Calculated properties

formula; case; functional; remark; reaction energy of filling the O vacancy (negative if favourable) (from ½N2, charge 0 when empty and -1 when filled, Fermi level at the conduction band minimum) [eV]; reaction energy of filling the O vacancy (negative if favourable) (from ½N2, charge +2 when empty and -1 when filled, Fermi level at the conduction band minimum) [eV]
substitutional nitrogen impurity (N_O) in amorphous InGaZnO4 prepared by melt quenching at 3 K/ps; where the removed O had bonds to Zn (1.96 Å), Ga (2.02 Å) and In (2.19 and 2.26 Å); DD-PBE0; "a learned potential made the glass; not checked against measurements, and a related check on crystals missed; one site in one model"; -0.87; -1.01